{"formula": "C at the Cu Σ3 (112)[1-10] symmetric tilt GB (fcc)", "case": "one solute atom per 0.63 nm²", "xc": "r2SCAN meta-GGA", "remark": "only its sign was checked against measurements", "Rice-Wang ΔW_sep per solute, most favorable free-surface site on either side of the fracture (< 0 embrittling) [eV]": -0.19, "change in ideal work of separation per area, solute in its most stable free-surface site on either side [J m-2]": -0.05}